DFT results

formula	case	method	remark	quadrupole coupling eQVzz/h of ²⁷Al [MHz]	field-gradient asymmetry η
theta-Al2O3	F_O defect, charge 0, spin 1/2, on the O site with 3 Al at a mean 1.79 Å, about Cs symmetry, nucleus: Al with 6 O at 1.84 to 2.01 Å, 3.23 Å from the atom with the most spin, mean of 2 alike	HSE	this charge is never the stable one; the sign means little, as η is near 1	3.07	1